First-principles data

rock-salt LiBr (space group Fm-3m)
functional: DFT-r2SCAN
density: 3.50 g/cm³
energy above competing phases: 7 meV/atom
cohesive energy: 3.19 eV/atom
experimental value: density = 3.46 g/cm³ (cubic, 298 K), cohesive energy = 149 kcal/mol

SnWO₃ (space group R3m)
functional: r2SCAN+rVV10
density: 7.71 g/cm³
energy above competing phases: 157 meV/atom
cohesive energy: 5.83 eV/atom

Ti₅O₇ (space group C2/m)
functional: DFT-r2SCAN
density: 4.80 g/cm³
energy above competing phases: 26 meV/atom
cohesive energy: 6.67 eV/atom
states at Fermi level: 0.43 per eV per atom

NaZnP (space group P6₃/mmc)
functional: DFT-r2SCAN
density: 3.32 g/cm³
energy above competing phases: -104 meV/atom
cohesive energy: 2.53 eV/atom

CaCeEuYBi₂Au₂O₁₂ (space group P1)
functional: DFT-r2SCAN
density: 8.20 g/cm³
energy above competing phases: 66 meV/atom
cohesive energy: 5.03 eV/atom

MgVCrCuZnSn (space group Cmcm)
functional: DFT-r2SCAN
density: 6.27 g/cm³
energy above competing phases: 103 meV/atom
cohesive energy: 3.14 eV/atom
states at Fermi level: 0.48 per eV per atom

Mn₂Al₂O₇ (space group P1̄)
functional: DFT-r2SCAN
density: 4.63 g/cm³
energy above competing phases: 22 meV/atom
cohesive energy: 5.63 eV/atom

nickel(II) metaphosphate (space group C2/c)
functional: DFT-r2SCAN
density: 3.62 g/cm³
energy above competing phases: -43 meV/atom
cohesive energy: 5.27 eV/atom

SrCa₃Cr₄O₈ (space group Pmm2)
functional: r2SCAN+U
density: 4.22 g/cm³
energy above competing phases: 128 meV/atom

ordered GaSe₀.₅S₀.₅ (space group R3m)
functional: r2SCAN+rVV10
density: 4.51 g/cm³
energy above competing phases: 12 meV/atom
cohesive energy: 3.67 eV/atom

PtWCl₆ (space group P2/m)
functional: r2SCAN+rVV10
density: 5.29 g/cm³
energy above competing phases: 159 meV/atom
cohesive energy: 3.62 eV/atom

Cu₁₃Sb₁₀ (space group P3̄), no spin
functional: r2SCAN+rVV10
density: 7.38 g/cm³
cohesive energy: 3.50 eV/atom
states at Fermi level: 0.27 per eV per atom